{"compound": "clean ruthenium (0001) surface", "system": "reaction Hf(OtBu)4 → Hf(OtBu)3* + OtBu* (Hf(OtBu)4 = tetrakis(tert-butoxo)hafnium) at a full inhibitor layer of acetylacetone (enol) (bound by Hacac → C5H7O2* + ½ H2; 2.5 per nm²), 1.57 nm² cell", "method": "r2SCAN+rVV10", "remark": "an unconfirmed saddle; the inhibitors move aside, over an unknown barrier", "reacting Hf-O distance at the transition state [Å]": 2.93, "reacting O-Ru distance at the transition state [Å]": 2.94}
{"compound": "amorphous HfO2 with 6.7 OH per nm²", "system": "reaction HfCl4 → HfCl3* + Cl* at a full inhibitor layer of benzenethiol (bound by PhSH + OH* → C6H5S* + H2O; 4.2 per nm²), 1.19 nm² cell", "method": "r2SCAN+rVV10", "remark": "one patch of a glass that a learned potential made", "reacting Hf-O distance at the transition state [Å]": 2.14, "reacting Cl-Hf distance at the transition state (shorter of two) [Å]": 2.68, "reacting Cl-Hf distance at the transition state (longer of two) [Å]": 3.09}
{"compound": "amorphous SiO2 surface with an OH density of 4.1 nm⁻²", "system": "reaction [CHO2]* + Hf(NMe2)4 → NMe2* + [CHO2]Hf(NMe2)3 (Hf(NMe2)4 = tetrakis(dimethylamido)hafnium) at a full inhibitor layer of HCOOH (bound by HCOOH + OH* → CHO2* + H2O; 4.1 per nm²), 1.45 nm² cell", "method": "r2SCAN+rVV10", "remark": "an unconfirmed saddle; one patch of a glass that a learned potential made; the slab has a lower form", "reacting Hf-O distance at the transition state [Å]": 4.09, "reacting N-Si distance at the transition state [Å]": 2.92, "reacting Hf-N distance at the transition state [Å]": 2.24, "reacting O-Si distance at the transition state [Å]": 1.64}
{"compound": "amorphous Si3N4 with 4.3 NH2 and 4.3 NH per nm²", "system": "reaction [C5HF6O2]* + HfCp(NMe2)3 → NMe2* + [C5HF6O2]Hf(C5H5)(NMe2)2 (HfCp(NMe2)3 = (cyclopentadienyl)tris(dimethylamido)hafnium) at a full inhibitor layer of hexafluoroacetylacetone (enol) (bound by Hhfac + NH2* → C5HO2F6* + NH3; 1.7 per nm²), 1.16 nm² cell", "method": "r2SCAN+rVV10", "remark": "one patch of a glass that a learned potential made; the slab has a lower form", "reacting Hf-O distance at the transition state [Å]": 3.67, "reacting N-Si distance at the transition state [Å]": 2.40, "reacting Hf-N distance at the transition state [Å]": 2.49, "reacting O-Si distance at the transition state [Å]": 1.88}
{"compound": "clean tungsten (110) surface", "system": "reaction Hf(OiPr)4 → Hf(OiPr)3* + OiPr* (Hf(OiPr)4 = tetraisopropoxohafnium) at a full inhibitor layer of aniline (bound by aniline → C6H6N* + ½ H2; 2.0 per nm²), less one molecule per cell,, 1.48 nm² cell", "method": "r2SCAN+rVV10", "remark": "an unconfirmed saddle", "reacting Hf-O distance at the transition state [Å]": 3.86, "reacting Hf-W distance at the transition state [Å]": 3.59, "reacting O-W distance at the transition state [Å]": 2.02}
{"compound": "bare Cu(111)", "system": "reaction [C2F3O2]* + HfCl4 → Cl* + [C2F3O2]HfCl3* at a full inhibitor layer of CF3COOH (bound by CF3COOH → C2O2F3* + ½ H2; 6.1 per nm²), less one molecule per cell,, 1.48 nm² cell", "method": "r2SCAN+rVV10", "reacting Hf-O distance at the transition state [Å]": 2.10, "reacting Hf-Cl distance at the transition state [Å]": 3.15, "reacting Cl-Cu distance at the transition state [Å]": 2.70}